First-principles data

cubic InIrHfMg (space group #216) | MACE-MPA-0+D3(BJ) (machine-learned potential) | average volume per atom: 17.4 A^3/atom